Computed values

Compound; Space group; System; Method; Remark; Formation enthalpy [eV atom⁻¹]; measured
Ag2SiS2Se; Imm2; -; PBEsol; -; -0.32; -
Li2CuTaSe2S2; Fmm2; -; HSE06; -; -0.99; -
SrRh2SiGe; P4/nmm; -; vdW-DF-cx; doubtful: it includes the strain energy of another functional's geometry; -0.78; -
V2FeCo; P4/mmm; -; RPA@PBEsol; doubtful: it includes the strain energy of another functional's geometry; -0.06; -
tin mercury selenide Sn4HgSe5; I4/m; -; PBEsol; -; -0.37; -
calcium chromium sulfide CaCrS2; P4/nmm; -; PET-OMat-S (machine-learned potential); -; -1.11; -
SnSiP2; I-42d; -; PET-MAD-S 1.6 (machine-learned potential); -; 0.06; -
CoPdSi2; Pmc21; -; r2SCAN; -; -0.48; -
cadmium beryllium telluride Cd2Be3Te5; I-4m2; -; SCAN+rVV10; doubtful: it includes the strain energy of another functional's geometry; -0.38; -
TiNi3Au2; Cmmm; -; LDA; doubtful: it includes the strain energy of another functional's geometry; -0.28; -
Mg2PtO4; Cmmm; -; PBEsol; -; -1.90; -
lutetium silicide LuSi2; I4_1/amd; -; r²SCAN+D3(BJ); -; -0.49; -
intermetallic La10Ag8ZnAu; I4/mmm; -; BEEF-vdW; doubtful: it includes the strain energy of another functional's geometry; -0.33; -
Sc4CoZnAlGa; R3m; -; PBEsol; -; -0.46; -
rubidium gallium hafnium oxide RbGaHf2O6; P4/mmm; -; r2SCAN; -; -2.93; -
intermetallic Au5Li4; I4/mmm; -; r2SCAN; -; -0.44; -
intermetallic Mn3Ag5; P2/m; -; BEEF-vdW; doubtful: it includes the strain energy of another functional's geometry; 0.26; -
intermetallic Sr2Cd3ZnGa4; P-4m2; -; HSE06; -; -0.31; -
cubic perovskite CsMgF3; -; initial symmetry P4/mbm; LDA; -; -3.48; -
intermetallic LaPd; P6_3/mmc; -; MACE-MPA-0 (machine-learned potential); -; -0.76; LaPd (Cmcm): formation enthalpy = -150 kJ/mol (298 K, high temperature calorimetry)
tin lead oxide Sn3Pb5O8; I4mm; -; rSCAN; -; -1.40; -
Sr2ZnO2Cl2; C2/m; -; HSE06; -; -2.38; -
Cd3SbI3; Pm; -; MACE-MPA-0 (machine-learned potential); -; -0.52; -
intermetallic BaIn2; P6/mmm; -; PBEsol; -; -0.45; -